{"formula": "Fe2MnGa", "sg": "I4/mmm", "xc": "r2SCAN meta-GGA", "volume [Å³ per atom]": 12.8}